Computed values

Q: What does DFT-PBE give for Ag3VO4 (C2/c) (+1.5% biaxial strain in the (001) plane)?
A: The mean electron effective mass is 1.78 m_e.

Task: estimate the DFT-PBE result for Li₂VNbO₆ (P4/m, No. 83) (with the lattice vectors of Li₂TaNbO₆) (remark: doubtful).
Answer: mean electron effective mass 0.45 m_e

Q: What does DFT-PBE give for SnSi₄C₅ (P3m1, No. 156) (+2.25% shear deformation between [11̄00] and [112̄0])?
A: The mean electron effective mass is 0.34 m_e.

Q: What does DFT-PBE give for ZrHf₃O₈ (C222, No. 21)?
A: The mean electron effective mass is 0.63 m_e.